Simulation summary

DFT (PBEsol) predicts that YSc₃AlInN₆ (Pmm2) has a volume per atom of 11.6 Å³ per atom.